{"formula": "4H-SiC", "sg": "P63mc", "case": "P on C's site next to P on Si's site, 4H polytype, charge +1, spin 1/2, on the hexagonal site of C and the quasi-cubic site of Si, about Cs symmetry, nucleus: Si with 4 C at 1.88 to 1.89 Å, 2.77 Å from the atom with the most spin, mean of 2 alike", "xc": "r2SCAN on HSE06 geometries", "remark": "this charge is never the stable one; the isotropic part lacks core polarization", "²⁹Si isotropic hyperfine coupling constant [MHz]": -16.6, "b(²⁹Si) (A∥ = a + 2b) [MHz]": -0.99}
{"formula": "non-crystalline In–Ga–Zn oxide with [In]:[Ga]:[Zn] = 2:3:1", "case": "O atom (neighbours Ga at 2.02 Å (which has 5 O), In at 2.11 Å (4 O), In at 2.14 Å (5 O); 2.54 Å from the defect) at an O vacancy (charge 0; the missing O was bonded to 2 In and 2 Ga; nearest metals Ga at 1.6 Å, In at 2.0 Å, In at 2.2 Å, Ga at 2.2 Å and Zn at 3.5 Å), broadened by 1 eV, energy scale aligned to the experimental peak of ZnO", "xc": "r2SCAN with a full core hole", "remark": "not checked against measurements; a learned potential made the glass", "O K-edge XAS peak cross-section (1st of 3 peaks) [Mb]": 0.90, "O K-edge XAS peak cross-section (peak 2 of 3) [Mb]": 0.63, "photoabsorption cross-section σ at the 3rd of 3 O K-edge peaks [Mb]": 0.41}
{"formula": "amorphous In-Ga-Zn oxide (In:Ga:Zn = 2:1:3)", "case": "Zn atom (bonded to 4 O; 2.99 Å from the defect) at an O vacancy holding one H (charge -1; as H on metal; the missing O was bonded to 2 In, 1 Ga and 1 Zn; nearest metals In at 1.8 Å, In at 2.2 Å, Ga at 2.4 Å, Zn at 2.8 Å and Zn at 3.4 Å)", "xc": "DFT-r2SCAN", "remark": "not checked against measurements; a learned potential made the glass; it may ionize in a larger cell; metals trap two of the electrons, and in HSE06 such forms are almost never as stable as charge +1; includes a lasting rearrangement of the glass; without the cell's charged background, about 0.2 eV higher per unit of positive charge; with the core hole its sign may differ", "Zn 1s XPS binding energy shift (initial-state approximation) referenced to the mean of all Zn sites in the defect-free film [eV]": 0.49, "initial-state contribution to the Zn 1s binding energy shift, referenced to the same atom with no defect present [eV]": 0.10}
{"formula": "Ti2CN", "sg": "I4_1/amd", "case": "iron at an interstitial site, atomically ordered alloy", "xc": "PBEsol on r2SCAN geometries", "remark": "not checked against measurements", "dissolution energy of Fe, referenced to bulk Fe [eV]": 5.88}
{"formula": "4 layers of GaSe stacked AbbA CaaC AbbA BaaB (anion sites in capitals)", "case": "anion positions in capital letters, lowest atomic plane first", "xc": "DFT (LDA)", "remark": "not checked against measurements", "average electrostatic potential at the atoms of layer 2 relative to those of layer 1 (layers numbered from the bottom) [mV]": 43.3, "average electrostatic potential at the atoms of layer 3 relative to those of layer 2 (layers numbered from the bottom) [mV]": -33.4, "average electrostatic potential at the atoms of layer 4 relative to those of layer 3 (layers numbered from the bottom) [mV]": -9.4}
{"formula": "TaN", "sg": "P-62m", "case": "diffusion of interstitial boron, B on the N site with that N atom displaced, slowest direction, in the (001) plane", "xc": "r2SCAN + harmonic transition-state theory", "remark": "not checked against measurements; one saddle of the network is mostly a move of host atoms, with an assumed prefactor; most of the impurity would be trapped at vacancies, so a measured diffusivity would be lower", "common logarithm of the diffusion constant in m² s⁻¹ at 100 °C": -53.0, "common logarithm of the diffusion constant in m² s⁻¹ at 400 °C": -32.5, "common logarithm of the diffusion constant in m² s⁻¹ at 800 °C": -23.0, "Arrhenius activation energy E_a of diffusion at 400 °C [eV]": 3.40, "common logarithm of the diffusion frequency factor D₀ in m²/s at 400 °C": -7.0}
{"formula": "dissociation of adsorbed CH2CC into adsorbed CHCC and H on the Co/Si-terminated CoSi2(110) surface", "xc": "harmonic transition-state theory on RPBE//rev-vdW-DF2", "log10 of the forward rate constant in s⁻¹ at 200 °C": 5.4, "log10 of the forward rate constant in s⁻¹ at 300 °C": 6.8, "log10 of the forward rate constant in s⁻¹ at 400 °C": 7.7, "lg(k_rev/s⁻¹) at 300 °C, site-normalised, unit coverages": 7.9}
{"formula": "a single Pt adatom on Ag(111) under 3% of biaxial tension", "xc": "transition-state theory on r2SCAN+rVV10", "remark": "not checked against measurements; only a scale, as the barrier is under 3 kT", "per-path rate constant for hopping in the lowest-barrier direction at 25 °C [s⁻¹]": 1.9e+11, "per-path rate constant for hopping in the lowest-barrier direction at 100 °C [s⁻¹]": 3.1e+11, "per-path rate constant for hopping in the lowest-barrier direction at 250 °C [s⁻¹]": 5.3e+11, "per-path rate constant for hopping in the lowest-barrier direction at 400 °C [s⁻¹]": 7.1e+11}
{"formula": "Ge(111), with one H on each top Ge atom", "case": "reaction Ge-H* + TiCl4 → Ge-TiCl3* + HCl (ligand exchange on a hydrogen-ended surface), 1.25 nm² surface cell", "xc": "transition-state theory on RPBE//r2SCAN+rVV10", "remark": "not checked against measurements", "log10(rate/s⁻¹) per free site from the gas at 1 Torr, 100 °C": -28.6, "log10(rate/s⁻¹) per free site from the gas at 1 Torr, 200 °C": -22.2, "log10(rate/s⁻¹) per free site from the gas at 1 Torr, 300 °C": -18.0, "log10(rate/s⁻¹) per free site from the gas at 1 Torr, 400 °C": -15.0}
{"formula": "the reaction CH3CH(CH3)NC(CH3)N* → CH3CH(CH3)NCCH3* + N* on Al/Cu-terminated θ-CuAl2(101)", "xc": "harmonic transition-state theory on rev-vdW-DF2", "remark": "this method missed its lab check on barriers; the surface itself rearranges; a lower minimum than the products' lies just after the saddle", "lg(k_rev/s⁻¹) at 300 °C, site-normalised, unit coverages": 2.6}
{"formula": "bare Cu(111)", "case": "surface Cu atom (bonded to H and 9 Cu, and to Si of the adsorbate; 0.2 Å above the adsorbate-free surface's top heavy atom) beside the adsorbed product of the step SiH2* → SiH* + H* (earlier: SiH4 dissociates at its bond to H, then the fragment gives H to the face), coverage 1.14 per nm²", "xc": "r2SCAN+rVV10", "remark": "the product may have lower forms", "copper–hydrogen bond length [Å]": 1.72, "smallest bonded Cu–Cu distance [Å]": 2.51, "Cu-Cu bond length (max) [Å]": 2.70, "surface–adsorbate Cu–Si bond length [Å]": 2.65}
{"formula": "ferroelectric Pca2_1 ZrO2(111) film sandwiched between Ru(0001) electrodes under short-circuit conditions", "case": "6 cation planes thick, hcp Ru strained to fit the film, abrupt single-domain model, polarization counted from cubic fluorite, polarized from bottom to top, with one O vacancy just above cation plane 4 from the bottom (by its place in the cubic fluorite), on a site that is fourfold in the bulk, one per 46 Å², neutral cell, planes counted from the interface that the polarization points away from", "xc": "r2SCAN+rVV10", "remark": "not checked against measurements", "change in band position relative to the Fermi level in cation plane 1 on introducing the defect [eV]": -0.01, "change in band position relative to the Fermi level in cation plane 2 on introducing the defect [eV]": -0.05, "change in band position relative to the Fermi level in cation plane 3 on introducing the defect [eV]": -0.11, "change in band position relative to the Fermi level in cation plane 4 on introducing the defect [eV]": 0.11, "change in band position relative to the Fermi level in cation plane 5 on introducing the defect [eV]": -0.08, "change in band position relative to the Fermi level in cation plane 6 on introducing the defect [eV]": -0.02}
{"formula": "wurtzite AlN", "sg": "P63mc", "case": "Ga on Al's site next to interstitial N, charge +3, C1 symmetry", "xc": "HSE06 at r2SCAN's lattice", "remark": "the structure may be metastable in r2SCAN", "bond length r(N–N) in the defect center [Å]": 1.109}
{"formula": "reaction Cu(acac)2* → Cu(acac)* + acac* on Al/Cu-terminated η2-CuAl(001) (axes b < c < a)", "case": "acac: acetylacetonate", "xc": "RPBE//rev-vdW-DF2", "remark": "this method puts whole depositions too far uphill", "reaction energy with each species adsorbed separately [eV]": -0.93}
{"formula": "HfZrO4", "sg": "Pc", "case": "Zn on Hf's site, net spin 1 μB at charge -1 and 0 μB at charge -2", "xc": "DFT-r2SCAN", "remark": "one charge is never the lowest (negative U); the host also self-traps holes; from an extrapolated curve; such barriers missed their lab check, and real ones can be far lower", "classical h⁺ capture barrier (CCD curve crossing, q_initial = -2) [eV]": 0.04, "Marcus barrier height for hole trapping at the defect with charge -2 [eV]": 0.07}
{"formula": "a-In-Zn-O (cation ratio In:Zn = 1:2)", "case": "O atom (neighbours Zn at 1.94 Å (which has 4 O), Zn at 1.97 Å (4 O), Zn at 2.00 Å (4 O), In at 2.19 Å (4 O); 3.15 Å from the defect) at an O vacancy (charge 0; the missing O was bonded to 1 In and 3 Zn; nearest metals Zn at 1.6 Å, In at 1.6 Å, Zn at 2.2 Å, Zn at 2.8 Å and In at 3.3 Å), broadened by 1 eV, energy scale aligned to the experimental peak of ZnO", "xc": "r2SCAN with a full core hole", "remark": "such values missed their lab check; a learned potential made the glass; it may ionize in a larger cell", "leading-edge position of the O K-edge XAS at σ_abs = 0.25 Mb [eV]": 531.90, "centre of gravity of the oxygen K-edge X-ray absorption spectrum over 528–548 eV [eV]": 538.55, "oxygen K-edge absorption peak energy (1st of 3 peaks) [eV]": 534.4, "energy of the 2nd of 3 peaks in the O K-edge XANES [eV]": 537.1, "O K-edge XANES peak position (peak 3 of 3) [eV]": 538.6}
{"formula": "otherwise unpassivated InP(110) surface", "case": "reaction C(CH3)3* → H* + CH2C(CH3)2(g) (β-hydride elimination; the group's β H atom goes to a surface P atom that is bonded to its site) at two bonded surface atoms (In-C(CH3)3 and bare P), 1.47 nm² surface cell", "xc": "r2SCAN+rVV10", "H-P bond length of the newly formed bond in the product [Å]": 1.43}
{"formula": "beta-Si3N4", "case": "carbon substitutional on nitrogen, 2c N site (threefold axis), q = +1, C off-site, no free-carrier scattering, 1×10²⁰ cm⁻³", "xc": "r2SCAN + T-matrix and Boltzmann transport", "remark": "this method missed its lab check on dopants that give free carriers; the defect's scattering is probably a little low; this method makes the pure crystal's conductivity far too high", "average inverse relaxation time for phonon-defect scattering at 2 THz [ns⁻¹]": 0.27, "average inverse relaxation time for phonon-defect scattering at 3 THz [ns⁻¹]": 2.8, "average inverse relaxation time for phonon-defect scattering at 4 THz [ns⁻¹]": 3.9, "average inverse relaxation time for phonon-defect scattering at 6 THz [ns⁻¹]": 51, "average inverse relaxation time for phonon-defect scattering at 8 THz [ns⁻¹]": 78, "average inverse relaxation time for phonon-defect scattering at 12 THz [ns⁻¹]": 91}
{"formula": "Fe4 cluster on Ti(0001)", "case": "lowest-energy geometry found, no chemical reaction with the support", "xc": "r2SCAN+rVV10", "remark": "this method missed its lab check; the slab's magnetism may be an artefact; its magnetic state differs between methods", "per-atom dissociation energy of the supported cluster into isolated adatoms [eV]": 0.36, "energy per metal atom referenced to the bulk phase of the metal [eV]": 0.62, "per-atom atomization energy of the supported cluster, to free atoms and the bare surface [eV]": 4.27, "energy to split into supported clusters of 2 and 2 atoms [eV]": 0.58}
{"formula": "beta-Ga2O3", "sg": "C2/m", "case": "Ir on Ga's site, in its lowest form at each charge", "xc": "DD-r2SCAN", "remark": "not checked against measurements", "minimum principal component of the elastic dipole tensor for q = 0 (positive = expansive) [eV]": 2.7, "middle principal value of the elastic dipole tensor P_ij at q = 0 (positive = expands the crystal) [eV]": 5.3, "maximum eigenvalue of the elastic dipole tensor P_ij for q = 0 (positive = expansive) [eV]": 6.4}
{"formula": "ferroelectric orthorhombic HfO2", "case": "lutetium substitutional on hafnium, charge +1, spin 1, about C1 symmetry, nucleus: Hf with 7 O at 2.02 to 2.18 Å, 3.13 Å from the atom with the most spin", "xc": "DFT-HSE06", "remark": "a lower, rearranged state exists; the electron may be partly the host's own; the isotropic part lacks core polarization", "¹⁷⁷Hf principal hyperfine coupling constant (smallest in magnitude) [MHz]": -13.6, "intermediate-magnitude principal value of the ¹⁷⁷Hf hyperfine tensor [MHz]": -14.4, "¹⁷⁷Hf HFC principal value A_ii (greatest in magnitude) [MHz]": -15.0}
{"formula": "ZrSiO4", "sg": "I4_1/amd", "case": "missing zirconium atom, spin-polarized, total moment 2 μB at charge state +2 and 1 μB at charge state +1", "xc": "HISS", "remark": "a real capture probably passes through an excited state; such barriers missed their lab check, and real ones can be far lower", "classical h⁺ capture barrier (CCD curve crossing, q_initial = +1) [eV]": 0.00, "Marcus barrier height for hole trapping at the defect with charge +1 [eV]": 0.00}
{"formula": "P63mc 4H-SiC with 2.78% V occupancy of the Si sublattice (1.3×10²¹ cm⁻³)", "case": "periodically repeated neutral dopants, k site coordinated by 4 C, r2SCAN lattice constants of the pristine host, site symmetry m, no SOC", "xc": "LAK on r2SCAN geometries", "remark": "not checked against measurements; another form is close in energy, and other methods may prefer it; one dopant per cell can't show mixed charge states", "number of itinerant carriers in the host bands per dopant": 0.00}
{"formula": "bare WC(0001), ending in W", "case": "ordered monolayer of the phosphonic acid C12H27O3P (R-PO(OH)2 → RPO3H* + ½ H2, R = dodecyl), grafting density 3.42 molecules/nm², 1 per simulation cell", "xc": "rev-vdW-DF2", "number of gauche defects in the chains [per cell]": 0, "avg. no. of bonds to substrate [per molecule]": 3, "average adsorbate–substrate bond length d(O–W) [Å]": 2.28}
{"formula": "the aqueous cleavage of the Si-Ge bond of Si(OH)-Ge at a corner of a ten-atom cage cut from silicon and capped with H, as on a (111) face, with Si elsewhere (a cluster model of SiGe) by HF2⁻", "case": "3 further explicit waters, etchant at 1 mol/L, associative path", "xc": "ωB97M-V/C-PCM//B3LYP-D4", "remark": "this method missed its lab check; rough, as its top isn't a saddle; ωB97M-V's barriers for Ge and SiGe are far above those from measured etch rates", "maximum Gibbs energy rise from the reactants or any minimum to a later transition state at 25 °C [kJ mol⁻¹]": 51.3, "common logarithm of the transition-state theory (TST) rate per bond per second in 1 molar etchant at 25 °C": 3.8}
{"formula": "zincblende SiGe", "sg": "F-43m", "case": "palladium substitutional on silicon, an ordered alloy, charge -2, atom: Si with 4 Ge at 2.35 to 2.41 Å, 4.0 Å from the defect", "xc": "HSE06 ΔSCF on r2SCAN geometries", "remark": "such values missed their lab check; the ground state's spin is unsure; one k-point can split like atoms by about 0.3 eV; the frozen core may make Si's shifts 10 to 20% too large", "binding-energy shift of the Si 2p photoemission peak from its position in the defect-free material [eV]": -0.72}
{"formula": "Si-doped AlP (F-43m, 3.8×10²⁰ cm⁻³, 1.56% of P sites substituted)", "case": "ordered doping, neutral -43m-symmetry centers, lattice parameters constrained to undoped r2SCAN values, excluding spin-orbit coupling", "xc": "TASK on r2SCAN geometries", "remark": "not checked against measurements; another form is close in energy, and other methods may prefer it; its carriers are neither clearly free nor bound; the valence band edge is ill-defined", "calculated average energy above E_v of the dopant-induced gap band in the minority-spin channel [eV]": 0.25, "calculated lower edge of the minority-spin impurity band in the gap relative to the VBM [eV]": 0.03, "calculated height of the minority-spin in-gap dopant band top above the VB edge [eV]": 0.40, "fractional occupancy of the in-gap impurity band in the minority-spin channel [%]": 67, "Si site-projected character of the minority-spin impurity band (IB) within the bandgap [%]": 24, "weight on the first coordination shell of Si of the minority-spin impurity band (IB) within the bandgap [%]": 17}
{"formula": "single Mg adatom on clean GaN(10-10)", "xc": "r2SCAN+rVV10", "remark": "this method missed its lab check on metal adatoms; a lower site may have been missed; the adatom is metastable, as it's lower once it enters or rearranges the surface", "adsorption energy relative to the free atom (negative = bound) [eV]": -1.844}
{"formula": "decomposition of (CH3)2NNH2* to CH3N(CH2)NH2* + H* over Ru(0001) in the presence of coadsorbed cyclopentadienyl (Cp) at 1.9 nm⁻²", "case": "surface cell area 1.59 nm²", "xc": "harmonic transition-state theory on r2SCAN+rVV10//rev-vdW-DF2", "remark": "the same calculation in rev-vdW-DF2 missed its lab check on clean surfaces' barriers; any barrier to entering the layer is left out; may be too fast, as any rise to the separated fragments isn't counted", "log10 γ (reaction probability per gas-phase collision with the surface, no blocking by the layer, 300 °C)": 0.0}
{"formula": "HfN", "sg": "Fm-3m", "case": "isolated [110] nanowire with a diameter of 0.8 nm, made, 14 atoms per unit cell, composition Hf7N7", "xc": "DFT-r2SCAN", "remark": "magnetic here, unlike the bulk, perhaps spuriously; another spin state competes", "smeared DOS at E_F (Fermi level inside the gap) [states/(eV atom)]": 0.151}
{"formula": "Zn4SeS3", "sg": "P-43m", "case": "Sb on Zn's site, an ordered alloy", "xc": "DFT-HSE06", "remark": "a charge may not be stable; the host's gap may be too narrow", "trap level E_t − E_v (3+/2+) [eV]": 0.15, "trap depth E_c − E_t (3+/2+) [eV]": 2.89, "trap level E_t − E_v (2+/1+) [eV]": 0.38, "trap depth E_c − E_t (2+/1+) [eV]": 2.66}
{"formula": "single Y atom inserted into the a-Si:H network at 10 at.% H", "case": "charge state +3, E_F at midgap, averaged over the lowest-energy site of each cell", "xc": "HSE06 on r2SCAN geometries", "remark": "not checked against measurements; a learned potential made the glass; the glass settled further in some cells", "dissolution energy with respect to a free Y atom [eV]": -4.15}